{"formula": "amorphous InGaZnO4 of low density (4.75 g/cm³)", "case": "O atom (bonded to 1 In, 1 Ga and 1 Zn; 2.78 Å from the defect) at an O vacancy (charge +2; the missing O was bonded to 1 In, 1 Ga and 1 Zn; nearest metals Zn at 1.9 Å, In at 2.2 Å, Ga at 2.5 Å, Ga at 3.2 Å and Ga at 3.3 Å)", "xc": "HSE06 on r2SCAN geometries", "remark": "such values missed their lab check; a learned potential made the glass", "¹⁷O quadrupole coupling constant (C_Q) [MHz]": 5.13}